formula; space group; theory; theoretical band gap [eV]
ScAlO3; C2/m; hybrid DFT (HSE06); 6.12
Ti3HCl5; P31m, trigonal; hybrid DFT (HSE06); 1.24
AlYSr2Li4SiN6; Cm, monoclinic; DD-RSH-CAM with spin-orbit coupling; 3.83
Fe5Ni6Ga; P-3m1; DFT (r2SCAN); 0.00